Calculated properties

Task: estimate the transition-state theory on rev-vdW-DF2//r2SCAN+rVV10 result for the reaction O-AlEt2* + H2O → O-AlEt(OH)* + C2H6 (co-reactant's ligand exchange; following O-H* + AlEt3 → O-AlEt2* + C2H6; the grafted Al is bonded to one O and one OH of the surface) on a-InGaZnO4 surface, OH coverage 6.9 nm⁻² (1.16 nm² slab cell) (remark: r2SCAN+rVV10 missed its lab check on barriers; one patch of a glass that a learned potential made; the reference surface relaxed to a lower form).
Answer: log10 k (s⁻¹) for barrier crossing from the adsorbed state, 300 °C 6.8 and log10 k (s⁻¹) for barrier crossing from the adsorbed state, 400 °C 7.6

Q: What does r2SCAN+rVV10 give for EtOH adsorbed on amorphous SiO2 with 4.1 F per nm² (molecularly adsorbed at 0.69 per nm²) (remark: one small patch, and a learned potential made the glass; the surface is metastable, as it has a lower form)?
A: The distortion energy of the surface on adsorption is 0.04 eV, the molecular deformation energy on adsorption is 0.00 eV, the interaction energy of adsorbate and substrate frozen in their adsorbed geometries is -0.57 eV and the nonlocal vdW term of the adsorption energy is -0.32 eV.